Calculated properties

At the r2SCAN level, Li3Pt2Sb2 (I-42d) (no spin) shows a density of 9.08 g/cm^3, an energy of cohesion of 3.76 eV per atom and an electronic density of states at the Fermi level N(EF) of 0.41 per eV per atom.

At the PBE level, the barium aluminum oxide Ba4Al2O7 (R-3m, #166) shows a magnetization M of 0.00 μB per atom.